Simulation summary

At the PBEsol0+SOC level, Mg$_{2}$Zn$_{2}$STe$_{3}$ in Pmm2 (same cell size and shape as Mg$_{2}$Cd$_{2}$STe$_{3}$) (remark: without LO-TO splitting) shows a top zone-centre optical mode of 300 cm-1.
According to HSE06, LaPtZn in P63/mmc has a V/N of 22.5 Å3/atom.
According to r²SCAN-L, Pd2Ni2GeSi in P4mm has a density of states within about 0.2 eV of the Fermi energy of 0.163 states/eV per atom.
According to r²SCAN, Cd$_{2}$Zn$_{2}$S$_{3}$Se in Amm2 has an average high-frequency dielectric constant of 5.756 and a polarization-averaged long-wavelength refractive index of 2.399.
According to r²SCAN, CuAl in P4$_{2}$/mmc (same cell size and shape as AgAl) has a mean nearest-neighbor separation of 2.763 Å and a ⟨d⟩ from the Cu site to its 12 NNs of 2.841 Å.
According to PBEsol, TiCrN in P4/nmm has a density of states within about 0.4 eV of the Fermi energy of 0.544 states/eV per atom.
At the PBEsol level, In3Ga5Sb8 in R3m shows a shear modulus (VRH average) of 24.46 GPa, a Young's modulus E in the Hill approximation of 62.54 GPa, a C$_{11}$ of 81.63 GPa, a C$_{12}$ of 31.17 GPa, a C$_{13}$ of 26.76 GPa and a C$_{33}$ of 91.05 GPa.
At the PBEsol level, Zr2NiAg in Fm-3m shows a frequency of the lowest Γ-point optical mode (negative values denote imaginary frequencies) of 61.07 cm-1.
According to r²SCAN, ordered Mg$_{0.6}$Zn$_{0.4}$Se in C2/m has a ΔE$_{f}$ of -1.07 eV per atom.
According to AM05, CsCdCl2Br in P4/mmm (remark: doubtful) has an average high-frequency dielectric constant of 3.739, a polarization-averaged long-wavelength refractive index of 1.934 and a n$_{e}$ − n$_{o}$ of 0.064.
At the PET-OMat-S (machine-learned potential) level, MgY$_{2}$N in P6$_{3}$/mmc shows a shear modulus (VRH average) of 28.14 GPa, a Young's modulus E in the Hill approximation of 72.34 GPa, a C$_{11}$ of 120.9 GPa, a C$_{12}$ of 35.32 GPa, a C$_{13}$ of 22.05 GPa and a C$_{33}$ of 107.5 GPa.
According to PBEsol, Au$_{3}$TaSeTe$_{3}$ in R3m (remark: without LO-TO splitting) has a top zone-centre optical mode of 243 cm-1.
According to MS2, CoBiS in Pmn2$_{1}$ has a density of states within about 0.2 eV of the Fermi energy of 0.247 states/eV per atom.
According to HISS, NbPd2Cu in P4/mmm (remark: doubtful: it relaxed to a cell whose proportions differ from the given one's by over 8%) has a C$_{13}$ of 149.0 GPa, a C$_{33}$ of 227.8 GPa, a C$_{44}$ of 29.03 GPa, a maximum atom-resolved spin moment of 1.407 Bohr magnetons, a Poisson's ratio from the Hill-averaged bulk and shear moduli of 0.394 and a longitudinal wave velocity of the polycrystalline aggregate of 4.564 km/s.
According to PBEsol, GaAlBAs3 in Imm2 has a calculated VBM–CBM gap of 0.60 eV.
At the PBEsol level, RbKCdTe$_{2}$ in I$\bar{4}$m2 shows a frequency of the lowest Γ-point optical mode (negative values denote imaginary frequencies) of 28.01 cm-1.